Calculated properties

BaAg2SiSeS3 (P1) by r²SCAN => √⟨u_a²⟩ of Ag at 298 K 0.176 Å, root-mean-square displacement of silver atoms along b at 298 K 0.178 Å, rms thermal displacement of Ag atoms parallel to c at 298 K 0.190 Å, √⟨u_a²⟩ of Ba at 298 K 0.119 Å, root-mean-square displacement of barium atoms along b at 298 K 0.119 Å, rms thermal displacement of Ba atoms parallel to c at 298 K 0.111 Å
Mn2PtAu4 (C2/m) by r²SCAN => zz component of the Pt electric-field-gradient tensor in its principal axis system -11.5 ×10²¹ V/m², electric field gradient asymmetry η at the platinum nucleus 0.07
SmCoC2 (Amm2) by r²SCAN => ΔE_f -0.3 eV atom⁻¹
BaP2O6 (P212121) by r²SCAN => √⟨u_a²⟩ of Ba at 298 K 0.095 Å, root-mean-square displacement of barium atoms along b at 298 K 0.106 Å, rms thermal displacement of Ba atoms parallel to c at 298 K 0.094 Å, √⟨u_a²⟩ of P at 298 K 0.076 Å, root-mean-square displacement of phosphorus atoms along b at 298 K 0.087 Å, rms thermal displacement of P atoms parallel to c at 298 K 0.092 Å
6H SiC(0001)B/I4_1/a SrAu2O4(100) interface by r2SCAN+rVV10 with HSE06 band edges => E_v(SiC) - E_v(SrAu2O4) 1.02 eV, E_c(SiC) - E_c(SrAu2O4) 0.81 eV
CaFe2O4-type SrSc2O4, substitutional Mg on the Sc site, Wyckoff 4c, x = 0.07, y = 0.25, z = 0.39, in the chemical potential limit that most favors the defect by r2SCAN with HSE06 band edges => formation energy (E_F = E_g/2) -0.09 eV
Cu2WO4 (P-1), interstitial O by r2SCAN with HSE06 band edges => unpaired-spin count for q = 0 2
Cu2VS4 (P-42m) by r2SCAN+rVV10 => energy above hull (E_hull) 98 meV/atom, atomisation energy per atom 4.23 eV atom⁻¹, total DOS at the Fermi energy 0.58 per eV per atom, Sommerfeld parameter γ from the bare DOS at E_F 9.52 mJ/(mol K²), theoretical density 3.55 g/cm^3
Sc2S3 (C2/c) by r2SCAN + spin-orbit coupling => intrinsic thermopower at 600 K with a scattering rate proportional to the density of states -309 μV/K
BaBiF6 (P4_2/mcm) by r²SCAN => splitting between the top valence band and the next same-spin band 0.00 eV
RuIr2Zn (P4/mmm), 193Ir Mössbauer spectrum by r²SCAN => Ir quadrupole splitting 2.00 mm/s, zz component of the Ir electric-field-gradient tensor in its principal axis system 13.0 ×10²¹ V/m², electric field gradient asymmetry η at the iridium nucleus 0.00
MgGaF5 (C222_1), substitutional Li on the Mg site, in the growth limit that most favours this defect by r2SCAN with HSE06 band edges (remark: further charges may be stable) => formation energy (E_F = E_g/2) -0.24 eV
C15 MgCu2 by PBE+D3 => elastic modulus C33 154 GPa, elastic modulus C44 54.7 GPa, elastic modulus C66 54.7 GPa [experiment: C44 = 42.3 GPa]
amorphous As13Sb10Se77 by HSE (remark: a learned potential made the glass; the network and its density may be an artifact of the potential) => computed bandgap without tail states 2.094 eV
TiMnSi (P-62m) by r2SCAN + spin-orbit coupling => m_L(Mn) with spins along the c direction 0.009 Bohr magnetons, local orbital moment on Ti for spin quantisation along the a axis -0.011 Bohr magnetons, local orbital moment on Mn for spin quantisation along the a axis 0.010 Bohr magnetons
InGa5As4 (R3m) by HSE06 + spin-orbit coupling => undoped a-axis Seebeck coefficient at 900 K -4 μV/K